* gaseous MnCl(CO)4, name: tetracarbonylchloromanganese: ωB97M-V//ωB97X-D3(BJ) (remark: not checked against measurements; the double hybrid and the other functionals disagree) first vertical ionization energy 8.90 eV
* orthorhombic antipolar ZrO2 (space group No. 61, Pbca) containing scandium on 6.25% and niobium on 6.25% of its cation sites, fully relaxed Zr28Sc2Nb2O64 supercell, one special quasi-random structure: HSE06 on r²SCAN+rVV10 geometries (remark: not checked against measurements) relative energy with respect to the ferroelectric Pca2_1 phase -4.5 meV per formula unit
* 4H-polytype SiC, (000-1) surface with bilayer steps, remaining dangling bonds terminated by H, reaction SiCl4(g) → SiCl3* + Cl* (dissociative adsorption; SiCl3 goes to the C atom and Cl to the Si atom) at an atom of a step's edge and a top atom bonded to it (bare Si and bare C), in-plane supercell area 2.62 nm²: RPBE//r²SCAN+rVV10 (remark: r2SCAN+rVV10 missed its lab check on barriers) ΔE‡ (from the adsorbed state) 0.37 eV, apparent barrier referenced to separated reactants 0.61 eV, backward reaction barrier 2.53 eV, overall kinetic barrier (largest cumulative energy climb between any state and a later one) 0.61 eV
* the gas-phase dissociative electron attachment e⁻ + InH(NEtMe) → In(NEtMe)⁻ + H: CCSD(T)//ωB97X-D3(BJ) (remark: not checked against measurements) 0 K thermochemical threshold energy 0.90 eV
* single gas-phase pair of neutral Y and Rh atoms, lowest-lying state found, measured from the free-atom dissociation limit: scalar-relativistic ωB97M-V (remark: not checked against measurements) interaction energy at a separation of 1.3 Å 38.23 eV, interaction energy at a separation of 1.4 Å 21.20 eV, interaction energy at a separation of 1.5 Å 10.58 eV, interaction energy at a separation of 1.6 Å 4.033 eV, interaction energy at a separation of 1.8 Å -2.196 eV, interaction energy at a separation of 2 Å -4.052 eV
* gas-phase reaction Zr(MeCp)2Me(OMe) + HF → Zr(MeCp)2F(OMe) + CH4: ωB97M(2)//PBE0-D3(BJ) (remark: not checked against measurements; the reactants first form a complex; the barrier from the reactants' complex may be much higher) enthalpy of activation, ΔH‡, at T = 298 K for a single step, with separated reactants as the zero of enthalpy 2.1 kJ mol⁻¹
* the gas-phase dissociation SbH2(SMe) → SbH(SMe) + H: PBE0-D3(BJ)//ωB97X-D3(BJ) (remark: not checked against measurements) bond cleavage energy at 0 K 2.56 eV
* aqueous-phase Si–N bond cleavage by H2O in the silicon nitride model cluster Si(NH2)2F-NHSiH3, 1 further explicit water, in pure water, associative path: ωB97M-V/SMD//B3LYP-D4 (remark: this method missed its lab check) ΔG(separated reactants → reactant complex) at 25 °C 18.2 kJ mol⁻¹, ΔG_TS1 vs. isolated reactants (Si–O bond making plus 2 H transfers, T = 25 °C) 74.1 kJ mol⁻¹, free-energy difference at 25 °C (first intermediate, an adduct, minus separated reactants) -27.6 kJ mol⁻¹, ΔG(IM2) relative to isolated reactants (adduct, T = 25 °C) 43.4 kJ mol⁻¹, G(INT3, adduct) − G(separated reactants) at 25 °C 23.1 kJ mol⁻¹, fourth transition-state free energy with respect to infinitely separated reactants (silicon–nitrogen bond cleavage, 25 °C) 31.8 kJ mol⁻¹
* cleavage of the Si–N bond of the silicon nitride cluster model Si(NH2)F2-NHSiH3 by H3PO4 in aqueous solution, 3 extra explicit H2O, [etchant] = 1 M, associative pathway: LC-ωPBE-D3(BJ)/SMD//B3LYP-D4 (remark: this method missed its lab check) ΔG(separated reactants → reactant complex) at 25 °C 23.5 kJ mol⁻¹, free-energy difference at 25 °C (first intermediate, an adduct, minus separated reactants) -35.0 kJ mol⁻¹, Gibbs energy of the Si–O bond-forming transition state (TS2) at 25 °C measured from the reactants at infinite separation -1.3 kJ mol⁻¹, ΔG(IM2) relative to isolated reactants (adduct, T = 25 °C) -21.9 kJ mol⁻¹, G(INT3, adduct) − G(separated reactants) at 25 °C -59.5 kJ mol⁻¹, ΔG(separated reactants → adduct Int4) at 25 °C -74.5 kJ mol⁻¹
* RhSi (#198), Cl in an interstitial position (Cl_i): DFT-r2SCAN (remark: a host atom left its site as it relaxed) ΔV_rel, 216-site supercell 27.9 Å³, shortest defect–Si distance 2.14 Å, QTAIM charge of the Cl defect atom -0.92 e
* magnesium-doped Hf0.5Zr0.5O2 in the polar Pca2_1 phase, Mg on 6.25% of cation sites with compensating V_O on 3.12% of O sites, (111) film, +2% biaxial strain, one Hf15Zr15Mg2O62 SQS: DFT (LDA) (remark: not checked against measurements) mean static relative permittivity at constant strain 26.3, static dielectric constant perpendicular to the film plane at constant strain 26.6, orientationally averaged ε_∞ 5.17, static dielectric constant along the long a axis at fixed strain 21.8, static dielectric constant along b at fixed strain 27.0, ε_c at fixed strain (static, polar axis) 30.2
* INT2 for In–O cleavage by H3PO4 in the In2O3 cluster model In(OH)2(H2O)-OIn(OH)2(H2O) in aqueous solution, 3 further explicit waters, etchant at 1 mol/L, a path on which the metal first binds the new group; at this point: with the bond whole and a new group other than water on the metal: B3LYP-D4/C-PCM d(In–O) for the bond to the leaving group 2.198 Å